Crystal, System, Functional, Si-Ga distance at the transition state (a bond that the reaction forms) [Å], Si-As distance at the transition state (a bond that the reaction forms) [Å], Si-Si distance at the transition state (a bond that the reaction breaks) [Å], Lower bound on the transition state's imaginary frequency [cm-1]
clean GaAs(001) β2(2×4), "reaction Si2H6(g) → SiH3* + SiH3* (dissociative adsorption; SiH3 goes to the Ga atom and SiH3 to the As atom) at a threefold atom at the trench's edge and the dimer atom that it bears (bare Ga and bare As), 2.55 nm² cell", r2SCAN+rVV10, 2.59, 2.49, 2.68, 243